Simulation summary

tetragonal ordered Zr0.75Ti0.25Li (I4mm, tetragonal) was studied in GGA-PBEsol, where its V/N equals 20.2 Å³/atom.